Simulation summary

* Pa2Tl3RbSe6 (C2/m, monoclinic): r2SCAN+rVV10 nearest-neighbour bond length d(Pa–Se) 2.68 Å, nearest-neighbour bond length d(Tl–Se) 3.14 Å, nearest-neighbour bond length d(Rb–Se) 3.27 Å
* In3Cu7 (P-1, triclinic): r2SCAN meta-GGA elastic constant C45 -3.4 GPa, elastic constant C46 5.2 GPa, elastic constant C56 6.1 GPa
* PbGaO(BO3) (Pnma): r2SCAN meta-GGA elastic constant C44 69.5 GPa, elastic constant C55 63.7 GPa, elastic constant C66 49.9 GPa
* TiCaSe3 (P6_3/mmc, hexagonal): r2SCAN+rVV10 V_zz at the Ca nucleus 0.97 ×10²¹ V/m², EFG asymmetry parameter η at the Ca site 0.00, abs(C_Q) for Ca 0.958 MHz, highest-frequency Ca NQR line 0.205 MHz, V_zz at the Ti nucleus -2.97 ×10²¹ V/m², EFG asymmetry parameter η at the Ti site 0.00
* Cr4VTa (F-43m, cubic): r2SCAN meta-GGA colour parameter L* 86, CIE 1976 a* coordinate -3, b* (CIELAB color) 5, C* value in CIELAB color space 5
* Zn5Mn (Cm, monoclinic): r2SCAN meta-GGA per-atom electron population of the occupied Mn(3d) states 5.8, occupied Mn 3d band center relative to the Fermi level -2.87 eV, per-atom electron population of the occupied Zn(3d) states 10, occupied Zn 3d band center relative to the Fermi level -7.91 eV
* RbNaHfBr6 (P-31c): r2SCAN+rVV10 V_zz at the Rb nucleus -0.59 ×10²¹ V/m², EFG asymmetry parameter η at the Rb site 0.00, abs(C_Q) for Rb 1.90 MHz, highest-frequency Rb NQR line 0.948 MHz, V_zz at the Na nucleus 0.17 ×10²¹ V/m², EFG asymmetry parameter η at the Na site 0.00
* Ba3B2O6 (R-3c, rhombohedral): r2SCAN meta-GGA ρ 4.98 g/cm³
* RhCu4Au3 (I4/mmm): r2SCAN meta-GGA D(E_F) with spin-orbit interaction 0.34 per eV per atom
* Ca8AuGa2 (C2/m): r2SCAN meta-GGA average Ca Bader charge 1.18 e, average Au Bader charge -3.38 e, average Ga Bader charge -3.04 e
* CoHoSi (Pnma, orthorhombic): r2SCAN meta-GGA K_0 102 GPa
* CsAuBr2 (R-3m): r2SCAN+rVV10 abs(C_Q) for Br 270 MHz, highest-frequency Br NQR line 135 MHz
* HfTeS4 (P2/m): r2SCAN+rVV10 ΔH_f -0.86 eV/atom
* ReLa3O6Cl3 (P6_3/m, hexagonal): r2SCAN meta-GGA calculated bandgap 1.14 eV
* Zn2Y2Ca (Cmcm, orthorhombic): r2SCAN meta-GGA absorptive part of the interband relative permittivity at 0.5 eV 76, absorptive part of the interband relative permittivity at 0.75 eV 47, absorptive part of the interband relative permittivity at 1 eV 28, absorptive part of the interband relative permittivity at 1.25 eV 19, absorptive part of the interband relative permittivity at 1.5 eV 15, absorptive part of the interband relative permittivity at 2 eV 14
* Ce2Na2Cl7 (Imm2, orthorhombic): r2SCAN+U shifted to the HSE06 gap static index of refraction (electronic only) 2.08, ε_inf 4.32, Δn (long-wavelength limit) 0.521, birefringence at 589 nm 1.126, direct-transition absorption onset at α = 1 × 10⁴ cm⁻¹ 1.52 eV, calculated optical absorption onset relative to E_g 0.50 eV